Calculated properties

1. Al3AsSb2 (space group I-4m2): PBEsol formation energy from the elements -0.19 eV/atom
2. Gd2SeO (space group R-3m): SevenNet-l3i5 (machine-learned potential) formation energy from the elements -2.20 eV/atom
3. MgZn3S4 (space group Pmc21): PBEsol formation energy from the elements -0.96 eV/atom
4. WNbS3Se (space group P3m1): PBE (remark: doubtful: it includes the strain energy of another functional's geometry) formation energy from the elements -0.87 eV/atom
5. HgZnSiS4 (space group I-4): MS2 (remark: doubtful: it includes the strain energy of another functional's geometry) formation energy from the elements -0.56 eV/atom
6. Sn2GeSi (space group R3m): SevenNet-l3i5 (machine-learned potential) formation energy from the elements 0.12 eV/atom
7. Ga2NAs (space group P3m1): revPBE+D3(BJ) formation energy from the elements -0.04 eV/atom
8. InGaPSb (space group P3m1): RPBE formation energy from the elements -0.08 eV/atom
9. TmCo2C (space group P6222): PBE formation energy from the elements -0.28 eV/atom
10. Ta3TiSe8, 2D slab: PBE (remark: doubtful: it includes the strain energy of another functional's geometry) formation energy from the elements -0.85 eV/atom
11. YInAl2N4 (space group Cm): r2SCAN formation energy from the elements -0.97 eV/atom
12. InGaSe2, 2D slab: PBE+D3(BJ) (remark: doubtful: it includes the strain energy of another functional's geometry) formation energy from the elements -0.42 eV/atom